Simulation summary

DFT (r2SCAN) gives the (110) face of Y2CuGa (space group P4/mmm) (film thickness 4.9 Å) a surface formation energy of 1.1 J m⁻².

DFT (PBEsol) predicts that oxygen-site nitrogen (N_O) in Cs4RuO4 (space group I4/m) (site fraction 1/16) (remark: not the ground state) has a cell spin magnetic moment of 7 Bohr magnetons and a largest on-site spin moment of 1.047 Bohr magnetons.

DFT (PBEsol) gives In3Ga3PAs5 (space group Cm) an E_form of -0.2 eV/atom.

hybrid DFT (HSE06) predicts that In2Al2P3Sb (space group Cm) has a calculated band gap E_g of 0.3 eV.

DFT (r2SCAN) predicts that the (11-20) face of Co5Cu2 (space group R-3m) (film thickness 4.9 Å) has a mean NN distance of 2.365 angstrom, a film thickness measured between the outermost atomic centers of 3.628 angstrom and a shortest nearest-neighbor distance of 2.323 angstrom.

r²SCAN+D3(BJ) gives the (010) face of SrYCuS3 (space group P2_1/m) (film thickness 7.7 Å) an E_vac − E_CBM of 2.8 eV.

hybrid DFT (HSE06) predicts that the (100) surface of Mg2Cd3Te5 (space group C2) (5.1 Å film) has an E_vac − E_CBM of 3.8 eV.

SevenNet-0 (machine-learned potential) predicts that CaCoGa4 (space group Cmcm) has an E_form of -0.4 eV/atom.